First-principles data

Formula  Space group  Case  Functional  Remark  Result
Ir2AlSi2  P-3m1  (10-10) surface, 10.7 Å film  DFT (PBE)  -  D(E) averaged from about 0.2 eV below to about 0.2 eV above EF 0.376 states/eV per atom
ScCu2InO4  P-3m1  neutral Cu-on-In antisite, under -1% of biaxial strain in the (0001) plane, 32-atom cell  r2SCAN meta-GGA  -  total magnetization of the cell 1.997 μB; largest on-site spin moment 0.858 μB
HfNi₄As₂  -  (001) thin film, about 8 Å thick (on the ordered crystal's own axes)  revPBE  -  D(E) averaged from about 0.2 eV below to about 0.2 eV above EF 0.855 states/eV per atom
Sb4Se3S3  -  sheet  DFT-LDA  doubtful  conduction band minimum below the vacuum level 4.63 eV
TiWC2  R-3m  (11-20) surface, 7.6 Å film  DFT-LDA  -  work function φ 4.44 eV
FeB-type HfSi (100) surface  -  17.0 Å film  DFT-LDA  -  work function φ 3.08 eV
tetragonal CsSnICl₂  P4/mmm, no. 123  -  DFT (PBEsol)  -  bulk modulus 23 GPa
cubic Ta  Im3̄m, no. 229  point defect Mo_Ta, 3.12% Mo  PW91  -  D(E) averaged from about 0.4 eV below to about 0.4 eV above EF 1.261 states/eV per atom
monoclinic ordered Sn₀.₂Si₀.₈C  Cm, no. 8  neutral point defect Cuᵢ, 30-atom cell, from the pure elements  SevenNet-l3i5+D3(BJ) (machine-learned potential)  -  formation enthalpy 3.07 eV
delafossite CuAlO₂  R3̄m, no. 166  point defect Cd_Al, 1 in 7  DFT (PBEsol)  -  a-axis lattice constant 2.927 Å; c lattice constant 16.92 Å; average distance from the dopant site to its 6 nearest neighbors 2.210 Å; change in average atomic volume 5.336 %
zinc-blende AlP  F-43m  (110) surface, 7.7 Å film  r2SCAN meta-GGA  -  conduction band minimum below the vacuum level 4.22 eV
LaAuAl3  I4mm  (100) surface, 4.4 Å film  PET-OMAD-S (machine-learned potential)  -  surface formation energy 1.16 J/m^2